Compound & Symmetry & Theory & Result & experimental value \\
\hline
LiO & P42/mnm & DFT (r2SCAN) & unit-cell edge length a 4.728 Å; cell length c 3.437 Å; crystal density 1.983 g/cm³; ⟨d$_{NN}$⟩ 1.708 Å; shortest O nearest-neighbour distance 1.510 Å; maximum distance from O to its first-shell neighbors 1.510 Å & LiO (hexagonal, P63/mmc): density = 2.363 g/cm³ \\
Ge1 Ti3 & Pm-3m & optPBE-vdW & bulk modulus B 122 GPa & - \\